## Mn2CrO6 (space group No. 1)
r2SCAN+U results
magnetization M: 0.6 Bohr magnetons per atom

## CuHgSeCl (space group Pbam)
HSE06 results
calculated minimum direct band gap: 1.59 eV

## NiPtTe (space group No. 62)
r²SCAN results
shear modulus G: 34 GPa
Young's modulus (Y): 95 GPa

## Sr2NH (space group No. 166)
r²SCAN results
theoretical density: 3.99 g/cm³
E_compound − E_competing phases: -33 meV/atom
cohesive energy Ec: 3.44 eV/atom

## Sr2FeSiO6 (space group Fm-3m)
r2SCAN+U results
V/N: 11 Å³ per atom

## CsCrICl2 (space group Pnma)
r2SCAN+rVV10 results
theoretical density: 3.90 g/cm³
E_compound − E_competing phases: 9 meV/atom
cohesive energy Ec: 3.33 eV/atom

## Ba2MnPtO6 (space group P-6m2)
r2SCAN+U results
V/N: 14 Å³ per atom

## Fr2CdSnPo4 (space group No. 5)
r2SCAN+rVV10 results
theoretical density: 6.97 g/cm³
E_compound − E_competing phases: 14 meV/atom

## Ti2CF2 (space group P-3m1)
r2SCAN+rVV10 results
theoretical density: 4.36 g/cm³
E_compound − E_competing phases: -31 meV/atom
cohesive energy Ec: 6.30 eV/atom
N(EF): 0.39 per eV per atom

## Li2Cu2TeO6 (space group C2/m), double counting: following, kelvin: 600
PBEsol+DMFT at 600 K, paramagnetic results
largest screened local moment along one axis from paramagnetic DMFT: 0.9 μB
largest instantaneous local magnetic moment along one axis from DMFT: 0.95 μB

## LiFeAs (space group No. 189), transition: Néel
PBE force theorem results
Weiss constant θ from force-theorem Jij: -153 K

## LaRh2Te2 (space group No. 129)
r²SCAN results
V/N: 22 Å³ per atom

## LaNi3In6 (space group No. 59)
r²SCAN results
magnetization M: 0.0 Bohr magnetons per atom

## NbOBrF2 (space group No. 7)
r2SCAN+rVV10 results
theoretical density: 3.98 g/cm³
E_compound − E_competing phases: 23 meV/atom
cohesive energy Ec: 5.26 eV/atom

## AcNi2Sn2 (space group No. 139)
r²SCAN results
theoretical density: 8.84 g/cm³
E_compound − E_competing phases: 31 meV/atom
cohesive energy Ec: 4.38 eV/atom
N(EF): 0.78 per eV per atom

## Sr2NiH2O2 (space group No. 139)
r²SCAN results
formation energy: -1.7 eV/atom

## La2Ni11Sn6 (space group No. 166)
r²SCAN results
V/N: 16 Å³ per atom

## Gd3FeAl5 (space group C2/m)
r²SCAN results
formation energy: -0.5 eV/atom

## TlGaO2 (space group No. 19)
r²SCAN results
incompressibility: 68 GPa
shear modulus G: 26 GPa
Young's modulus (Y): 69 GPa

## MnHf(BO3)2 (space group No. 148), double counting: following, kelvin: 600
PBEsol+DMFT at 600 K with no U on the anions results
magnetic-ion character at the poorer band edge in DMFT, set to 0 if gapless or if a wide band determines the gap: 1 %

## NaMnVO4 (space group No. 15)
r2SCAN+U results
calculated band gap: 2.6 eV

## BaSrZr2O6 (space group No. 121)
r²SCAN results
formation energy: -3.6 eV/atom

## K2CuSbCl6 (space group No. 225)
HSE06 results
calculated band gap: 1.6 eV

## Co3PtN (space group P3m1)
r²SCAN results
remark: the magnetic order is undecided
maximum on-site magnetic moment: 2.13 μB
spontaneous magnetization: 0.00 T
absolute value of the spin polarization at EF: 0.0 %
lowest energy among non-FM spin configurations, referenced to FM: -1 meV per magnetic atom

## Li2BaPbF6 (space group No. 107)
GGA-PBEsol results
V/N: 12 Å³ per atom

## PbSbO2I (space group No. 63)
r2SCAN+rVV10 results
V/N: 22 Å³ per atom

## Sr4MgCrO4(CO3)2 (space group C2)
r2SCAN+U+rVV10 results
V/N: 13 Å³ per atom

## LaZnAl3 (space group No. 107)
r²SCAN results
shear modulus G: 53 GPa
Young's modulus (Y): 129 GPa

## NiAs-type TiAs (space group P63/mmc)
GGA-PBE results
formation energy: -0.9 eV/atom

## Ca2Ag2In (space group P4/mbm), element: H
r²SCAN results
mean binding energy of hydrogen atoms occupying interstitial voids: 0.20 eV/atom
volume expansion upon H insertion: 1.6 %
number of H atoms inserted per formula unit: 2
energy of the H-filled structure relative to competing phases: 158 meV/atom
unsigned volume change on hydrogen uptake, per atom taken up: 1.0 Å^3

## PbS2O7 (space group No. 15)
GGA-PBE results
theoretical density: 3.33 g/cm³
E_compound − E_competing phases: -5 meV/atom
cohesive energy Ec: 4.40 eV/atom

## Rb2AuInI6 (space group C2/m)
an optimally tuned hybrid (PBE-based) results
tuned percentage of short-range HF exchange: 44.9 %
spread of the Wannier function used for tuning: 2.37 Å²